compound & case & functional & remark & effective formation energy (against the bulk, stoichiometric crystal at 300 °C) [eV] \\
\hline
the Si adatom on Si/Ta-terminated C40 TaSi2(11-20) & ideal cut, lowest-energy termination & RPBE & not checked against measurements; this ideal face wouldn't be stable in equilibrium & -0.35 \\
atomic silicon adsorbed on the Si-terminated (10-11) surface of VSi2 in the C40 structure & top atoms shifted to the lowest form found in the cut's own cell & PBEsol & not checked against measurements; uses lower magnetic states in which it wasn't relaxed; this form of the face wouldn't be stable in equilibrium & 0.02 \\